First-principles data

GGA-PBEsol run on Mo5Si3 in I4/mcm, No. 140, W5Si3-type structure, in shear on (010) along [001], other stresses relaxed finished: true shear stress (at 21% shear strain) = 16.7 GPa, true shear stress (at 24.5% shear strain) = 16.8 GPa, true shear stress (at 28% shear strain) = 16.5 GPa, true shear stress (at 31.5% shear strain) = 14.0 GPa
RPBE run on Ni3Si in Pm-3m, No. 221, L12 structure, in shear on (111) along [11-2], other stresses relaxed finished: true shear stress (at 1.4% shear strain) = 1.17 GPa, true shear stress (at 3.5% shear strain) = 2.77 GPa
r²SCAN run on Ru in Fm-3m, No. 225, in shear on (111) along [11-2], other stresses relaxed (remark: past the first instability in r2SCAN) finished: true shear stress (at 10.5% shear strain) = 15.6 GPa, true shear stress (at 14% shear strain) = 19.8 GPa, true shear stress (at 17.5% shear strain) = 22.7 GPa, true shear stress (at 21% shear strain) = 23.9 GPa, true shear stress (at 24.5% shear strain) = 23.1 GPa
r²SCAN run on BaTiO3 in P4mm, tetragonal perovskite structure, in shear on (010) along [101], other stresses relaxed (remark: in r2SCAN the structure is unstable, or nearly so, even before it's strained; the structure may change to another form before the highest stress; past the peak, where the crystal may have given way) finished: true shear stress (at 36.8% shear strain) = 0.64 GPa